(11-24)[1-100] STGB in hcp Os by DFT-PBEsol (remark: not checked against measurements) => work of separation, W_sep 6.20 J/m^2